Computed values

[r2SCAN+rVV10] hydroxylated α-Al2O3(0001), with 15.3 bridging OH per nm², band of the bend of OH bonded to two Al (mixed with the symmetric N-C stretch of CH3 bonded to N; rock of CH3 bonded to N; the higher in wavenumber of 2 such; one mode per cell) at the reacting site before the step O-H* + O-SiMe2(NMe2)* → (O)2SiMe2* + HNMe2 (earlier: SiMe2(NMe2)2 binds at O-H and loses NMe2 as HNMe2), 1.4 nm² cell (remark: not checked against measurements): surface-normal component of the infrared intensity per cell = 5.8 km/mol
[HSE06 on r2SCAN geometries] a-InGaZnO (In:Ga:Zn = 1:3:6), Zn atom (bonded to 4 O; to 5 O without the defect; 3.51 Å from the defect) at an O vacancy with one H 4.2 Å away (charge -1; as H on metal; the missing O was bonded to 1 Ga and 3 Zn; the metals nearest to the vacant site are Zn at 1.4 Å, Zn at 1.4 Å, Zn at 1.6 Å, Zn at 3.4 Å and Zn at 3.4 Å) (remark: such values missed their lab check; a learned potential made the glass; metals trap two of the electrons, and in HSE06 such forms are almost never as stable as charge +1): ⁶⁷Zn NMR quadrupolar coupling parameter C_Q = -27.4 MHz
[r2SCAN] monoclinic ZrO2 (P21/c), C on O's site next to Sr on Zr's site, in its lowest form at each charge (remark: not checked against measurements): relaxation volume ΔV_rel of the 0 charge state = 13.4 Å^3, dE_f/dε for biaxial strain in the (001) plane, tension positive, q = 0 = -128 meV/%, slope of defect formation energy vs. axial tensile strain, uniaxial stress in the [100] direction, q = 0 = -59 meV/%
[rev-vdW-DF2] the reaction Ru(C2H5)Cp(CO)2* → Ru(C2H4)Cp(CO)2* + H* on Ru(10-15) precovered with 8.9 CO per nm², 1.69 nm² cell (remark: this method missed its lab check on clean surfaces' barriers): forward activation barrier from the adsorbed reactant = 1.02 eV
[HSE06] 4H-SiC, cadmium substituting for silicon (CdSi), 4H polytype, charge -1, spin 1/2, on the hexagonal site of Si, about C1 symmetry, nucleus: C with 4 Si at 1.87 to 1.89 Å, 2.87 Å from the atom with the most spin, mean of 2 alike: ¹³C isotropic hyperfine parameter a_iso = 9.91 MHz, b(¹³C) (where A∥ = a + 2b) = 3.72 MHz, local spin population from Voronoi analysis = 0.033 electrons, l = 0 projected spin population in the atom's PAW sphere = 0.002 electrons, p contribution to the site's PAW-sphere spin magnetisation = 0.019 electrons
[HISS] N occupying a lattice site of Si with additional H near the interface between a film of Si4O5N2 and its Si(001) substrate, 3.9 Å on the silicon side of interface no. 1 (remark: one site in one model; not checked against measurements): energy change on passivation, with atoms exchanged with H2 molecules and the Fermi level at the centre of the silicon band gap (negative if energy is released) = -1.01 eV
[r2SCAN+rVV10] SiH(NMe2)3 adsorbed on bare MgO(100), coverage 0.71 per nm², intact (remark: not checked against measurements): adsorbate binding energy E_b (more negative = stronger binding) = -0.89 eV
[BEEF-vdW on rescaled rev-vdW-DF2 geometries] indiffusion of atomic nitrogen at the aluminum/ruthenium-terminated RuAl(110) surface, initial state: most stable surface site, final state: most stable subsurface site down to 2.15 Å, moving atom: the most weakly adsorbed of 4 N per cell (5.3 nm⁻²), others remain adsorbed (remark: not checked against measurements): overall activation energy (no ZPE) = 1.37 eV
[transition-state theory on r2SCAN+rVV10] a-La2Si2O7, reaction Si-O + CH3OH → Si-OCH3 + H-O of one molecule with one Si-O bond, at one 1.63 Å bond picked for a low transition state and for a low product, with the attacked Si bonded to 4 O, and the leaving O to 1 Si and 2 La at angles of 100° and 130° to the bond (remark: not checked against measurements; a learned potential made the glass; other bonds change too; the highest of 2 saddles; includes the molecule's move from another atom, where it may react more easily; no tunnelling or back reaction): log10 of the pre-exponential factor in s⁻¹ at 25 °C, including the zero-point contribution = 14.6, log10 of the pre-exponential factor in s⁻¹ at 400 °C, including the zero-point contribution = 13.5, log10 of the pre-exponential factor in s⁻¹ at 900 °C, including the zero-point contribution = 13.2
[HSE06 on r2SCAN+rVV10 geometries] wurtzite ZnO with Cd on 8.33% of the cation sites, (0001) film at +2% biaxial strain, one quasi-random Zn44Cd4O48 cell (remark: this method missed its lab check): calculated band-gap energy (counting any defect levels) = 2.37 eV
[r2SCAN on r2SCAN+rVV10 geometries] a-GeSe, reaction Ge-Ge + HCl → Ge-Cl + H-Ge of one molecule with one Ge-Ge bond, at one representative 2.47 Å bond, attacked Ge coordinated to 2 Se and 2 Ge, leaving Ge coordinated to 2 Se and 2 Ge at 91°, 102° and 151° to that bond (remark: barely checked against measurements; a learned potential made the glass; probably about 0.2 eV too low, to judge by coupled cluster on molecules; the highest of 2 saddles; a higher saddle may lie on the way): relative TS energy ΔE_TS (w.r.t. the gas-phase reactant and guest-free glass) = 1.89 eV, activation energy relative to the molecule's lowest-energy state next to the bond = 1.98 eV
[HISS] C_O-H complex near the a-HfO2/a-InGaZnO4 interface, z = 6.7 Å into amorphous InGaZnO4, with z = 0 at interface 1 (remark: one site in one model; includes a wider rearrangement of the stack; an unsure charge correction; the passivant doesn't stay bonded at the defect; a nearby site is lower; a lower state of another sort isn't counted; not checked against measurements): E_b(H) at E_F = E_V of a-InGaZnO4 (vs. free H atom, E_b > 0 means bound) = 5.00 eV, hydrogen binding energy (positive when bound, relative to the free atom) for a midgap Fermi level in amorphous InGaZnO4 = 3.23 eV
[ωB97M-V/SMD//B3LYP-D4] the aqueous cleavage of the Si-O bond of Si(CH3)2-O in the ring Si(CH3)2O(SiH2O) (a cluster model of a low-k organosilicate) by HF, 3 further explicit waters, etchant at 1 mol/L, associative path (remark: this method missed its lab check): relative electronic energy of the pre-reactive complex (separated reactants set to zero) = -20.3 kJ/mol, electronic energy ΔE of the product complex referenced to the free reactants = -145.6 kJ/mol
[r2SCAN on r2SCAN+rVV10 geometries] clean C54 TiSi2(001) surface, O atom (bonded to C and Ti; one of 2 alike) of intact adsorbed Ti(OiPr)4, coverage = 0.64/nm2 (remark: the thin slab distorts; the surface is metastable, as it has a lower form): Bader charge on O in the ground state = -1.17 e, Bader charge of O with the core hole (hole charge included) = -0.72 e, adsorbate Bader electron gain in the core-hole state (overstates charge transfer) = 0.65
[HSE06] CuAu-I ordered InGaAs2, rhodium substituting for gallium (RhGa), spin state with total moment 1 μB for defect charge +1 and 2 μB for defect charge 0 (remark: the spin is unsure; such barriers missed their lab check, and real ones can be far lower): classical e⁻ capture barrier (CCD curve crossing, q_initial = +1) = 0.11 eV, Marcus barrier for electron capture in charge state +1 = 0.11 eV, nonradiative hole capture barrier in the Marcus approximation, charge state 0 before capture = 0.02 eV
[HSE06 ΔSCF on r2SCAN+rVV10 geometries] amorphous InGaZnO4 with a surface OH density of 6.9 nm⁻², surface Ga atom (bonded to 4 O, and to N of the adsorbate; 1.0 Å below the adsorbate-free surface's top heavy atom) beside the adsorbed product of the step O-Hf(NMe2)3* + H2O → O-Hf(NMe2)2(OH)* + HNMe2 (earlier: Hf(NMe2)4 binds at O-H and loses NMe2 as HNMe2), coverage = 0.86/nm2 (remark: its lab check passed, but had no case like this; one small patch, and a learned potential made the glass; the surface is metastable, as it has a lower form; the product may have lower forms): Ga 2p3/2 BE shift from the substrate signal = 0.12 eV
[HSE06 on r2SCAN geometries] amorphous In-Ga oxide (In:Ga = 1:5), O atom (bonded to 3 Ga at 1.83 to 1.95 Å) (the 2nd highest in coupling of 3 such), defect-free, quenched sample 7 (remark: such values missed their lab check; a learned potential made the glass): ¹⁷O quadrupole coupling C_Q (eQV_zz/h) = 5.84 MHz
[RPBE//r2SCAN+rVV10] H/Ge(110) at a coverage of one H on every top-layer Ge atom, etch step (*Ge)(*GeH)2GeH + N2O(g) → (*Ge)(*GeH)GeH-O-*GeH + N2(g) (N2O inserting O into the Ge-Ge chain bond), in-plane cell area of 1.36 nm² (remark: not checked against measurements): E_ads = E(surface + reactant) − E(surface) − E(reactant) = 0.06 eV, energy of reaction for infinitely separated reactants and products = -1.83 eV
[r2SCAN+rVV10//rev-vdW-DF2] HCO* on Mo(110) at an EtCp precoverage of 2.3 nm⁻², A = 1.75 nm² (remark: the same calculation in rev-vdW-DF2 missed its lab check on clean surfaces): ΔE_f (vs. CH4(g), H2O(g), H2(g)) = 0.45 eV
[HSE06-D3(BJ)//r2SCAN+rVV10] (101) face of α-cristobalite (SiO2) bearing 4.9 single silanols (≡Si–OH) per square nanometre, reaction Ge-O-H* + SiMe3(NMe2) → Ge-O-SiMe3* + HNMe2 (next cycle's ligand exchange; following O-H* + GeCl4 → O-GeCl3* + HCl and then O-GeCl3* + H2O → O-GeCl2(OH)* + HCl and then O-GeCl2(OH)* + H2O → O-GeCl(OH)2* + HCl and then O-GeCl(OH)2* + H2O → O-Ge(OH)3* + HCl; the grafted Ge is bonded to one O of the surface), simulation cell of area 1.63 nm²: slab ε_LUMO referenced to the vacuum level (after the step, any evolved gas removed) = -1.55 eV
[LAK with a full core hole on r2SCAN geometries] a-InGaZnO (In:Ga:Zn = 3:2:1), O atom (neighbours In at 2.13 Å (which has 5 O), In at 2.16 Å (6 O), In at 2.21 Å (6 O), In at 2.35 Å (5 O)), pristine, quenched model 4, 1 eV broadening, energies calibrated against the measured ZnO peak (remark: such values missed their lab check; a learned potential made the glass): leading-edge position of the O K-edge XAS at σ_abs = 0.25 Mb = 531.55 eV, O K-edge XAS intensity-weighted average energy (IWAE, 528–548 eV) = 538.17 eV, photon energy of the 1st of 4 absorption maxima at the oxygen K edge = 533.1 eV, energy of the 2nd of 4 peaks in the O K-edge XANES = 536.4 eV, O K-edge absorption peak energy (3rd of 4 peaks) = 538.5 eV, oxygen K-edge absorption peak energy (4th of 4 peaks) = 543.6 eV
[r2SCAN+rVV10] BPSG oxide with atomic ratios B/Si = 3/14 and P/Si = 2/14 (simulation cell Si28B6P4O75), reaction Si-O + HBr → Si-Br + H-O of one molecule with one Si-O bond, at one 1.6 Å bond picked for a low product, with the attacked Si bonded to 4 O, and the leaving O to 1 B and 1 Si at an angle of 140° to the bond, before the molecule comes (remark: the glass is a bond-switching model): Bader charge on the attacked Si atom = 3.28 e, atoms-in-molecules (AIM) net charge of the leaving oxygen = -1.62 e
[PBEsol ΔSCF on r2SCAN+rVV10 geometries] surface-fluorinated (-111)-oriented monoclinic HfO2 (fluorine areal density 18.3 nm⁻²), F atom (bonded to Si; one of 3 alike) of intact adsorbed SiF4, coverage = 0.76/nm2 (remark: its lab check passed, but had no case like this; the surface is metastable, as it has a lower form): F 1s binding energy (referenced to the vacuum level of the adsorbate-free surface, calibrated to one measured line) = 694.03 eV
[HISS] HfZrO4 (Pc, monoclinic), lanthanum substituting for zirconium (LaZr), spin state with total moment 3 μB for defect charge +2 and 2 μB for defect charge +1 (remark: the same atoms are lower as another defect; the spin is unsure; the carrier changes its orbital on the way; the host also self-traps holes; such barriers missed their lab check, and real ones can be far lower): nonradiative hole capture barrier in the Marcus approximation, charge state +1 before capture = 0.04 eV
[PBE0-D3(BJ)//ωB97X-D3(BJ)] gas-phase dissociative ionization e⁻ + TePhCl → TePh + Cl⁺ + 2 e⁻ (remark: not checked against measurements): thermochemical reaction threshold ΔE(0 K) = 15.56 eV
[HSE06 ΔSCF on r2SCAN geometries] zinc-blende InP (F-43m), Bi on In's site, charge +2, atom: In with 4 P at 2.54 to 2.62 Å, 4.2 Å from the defect (remark: such values missed their lab check, which had only other elements; one k-point can split like atoms by about 0.3 eV): In 3d BE shift vs. pristine crystal = 0.55 eV
[RPBE] Mn in fcc Cu: grain-boundary diffusion, Σ9 (114)[1-10] symmetric tilt (remark: the same calculation in r2SCAN missed its lab check): segregation energy relative to the most stable site in bulk Cu (negative = favourable) = -0.19 eV
[r2SCAN] amorphous InZnO_x (In/Zn = 1/3), O atom (bonded to 2 In and 2 Zn; 3.89 Å from the defect) at an O vacancy holding two H (charge +2; as one H on metal and a hydroxyl; the missing O was bonded to 3 In and 1 Zn; nearest metals Zn at 1.7 Å, In at 2.0 Å, In at 2.6 Å, In at 3.0 Å and In at 3.6 Å) (remark: not checked against measurements; a learned potential made the glass; without the cell's charged background, about 0.2 eV higher per unit of positive charge; with the core hole its sign may differ): O 1s binding energy shift in the initial-state approximation, relative to the O mean in the pristine film = 0.10 eV, initial-state oxygen 1s core-electron binding energy minus that of the same atom without the defect = -0.06 eV
[r2SCAN-D4//ωB97X-D3(BJ)] gas-phase dissociative electron attachment e⁻ + Ge(hmds)(OH) → Ge(hmds) + OH⁻, hmds: bis(trimethylsilyl)amido (remark: not checked against measurements): thermochemical reaction threshold ΔE(0 K) = 2.67 eV
[DD-PBE0 on HSE06 geometries] β-Ga2O3 (C2/m), C on O's site, charge -1, spin 1/2, on the O site with 3 Ga at a mean 1.87 Å, about Cs symmetry, nucleus: O with 3 Ga at 1.84 to 1.95 Å, 2.77 Å from the atom with the most spin: ¹⁷O A_iso = -31.0 MHz, ¹⁷O anisotropic HFCC A_aniso (A∥ = A_iso + 2A_aniso) = -6.76 MHz, e²qQ/h for ¹⁷O = 6.58 MHz, local spin population from Voronoi analysis = 0.047 electrons
[r2SCAN on r2SCAN+rVV10 geometries] Cl:Si0.5Ge0.5(100)-(2×1) with both atoms of every dimer singly Cl-terminated, O atom (in O3Ru; bonded to Ru, and to 2 Si of the surface) of reacted RuO4 (split into O2Ru (on Ge and Si), O (on Ge and Si) and O (on Si)), coverage = 0.82/nm2 (remark: one random arrangement of the alloy; other products may be lower): Bader charge on O in the ground state = -1.59 e, Bader charge of O with the core hole (hole charge included) = -0.98 e, adsorbate Bader electron gain in the core-hole state (overstates charge transfer) = 0.35
[harmonic transition-state theory on rev-vdW-DF2] H loss from adsorbed Mo(NH)(PF3) to give MoN(PF3)* and H* on β-Mo2N(001) with Mo/N termination (remark: this method missed its lab check on barriers): log10 of the forward rate coefficient in s⁻¹ at 200 °C = 0.4